DFT results

MACE-MPA-0 (machine-learned potential) predicts that CsCl-type HgCa (Pm-3m) has a cell volume per atom of 28 Å3/atom.